1. Fe1 Ir4 Ti1 Zn2 (P4/mmm): r2SCAN 400–700 nm absorption cross section per volume of a sphere in water in the small-particle limit 7.6 μm²/μm³, 700–1350 nm absorption cross section per volume of a sphere in water in the small-particle limit 2.5 μm²/μm³